| Formula | Case | Method | Remark | E$_{seg}$ vs. substitutional solute in bulk CuAl$_{2}$ (E$_{seg}$ < 0: segregation favored) [eV] |
|---|---|---|---|---|
| Si substituting for Al at the (101)[010] symmetric tilt grain boundary in θ-CuAl2 | substituting for Al 1.6 Å from the boundary plane, one solute atom per 0.92 nm² | DFT-r2SCAN | not checked against measurements; a lower structure of the clean boundary exists | 0.32 |